[HSE12] Y2PtNi (space group P4/mmm): wavenumber of the lowest-lying optical phonon at the Brillouin zone centre (negative if imaginary) = 83.02 cm^-1
[hybrid DFT (HSE06)] orthorhombic K2 Li1 Na1 S1 Se1 (space group #25), -0.5% biaxial strain in the (100) plane: calculated minimum direct band gap = 3.521 eV
[DFT (r2SCAN)] rhombohedral Cd1 Sb1 Te1 Tl1 (space group #160): density ρ = 6.433 g/cm³, nearest-neighbor distance averaged over all atoms = 2.846 Å, length of lattice vector a = 4.694 Å, c lattice constant = 22.98 Å, average of the 4 shortest interatomic distances from the Tl site = 2.886 Å
[BEEF-vdW] cubic Br6 Ge1 Sr1 (space group #225): calculated minimum direct band gap = 0.159 eV
[DFT (LDA)] 4H-SiC, -3.6% biaxial strain in the (0001) plane: strain energy E_s = 55.14 meV per atom, average in-plane stress (σ_xx + σ_yy)/2 (tensile > 0) = -25.65 GPa
[WC] monoclinic Bi4 S1 Sc6 Se1 (space group #12) (remark: doubtful: it includes the strain energy of another functional's geometry): E_form = -1.06 eV per atom
[DFT (r2SCAN)] tetragonal magnesium zinc oxide MgZnO2 (space group #123), 1 + 1 superlattice: atomic volume = 9.5 Å^3/atom
[HSEsol] tetragonal FeNi5Ga2 intermetallic (space group #139) (remark: doubtful: it relaxed to a cell whose proportions differ from the given one's by over 8%): atomic volume = 11.4 Å^3/atom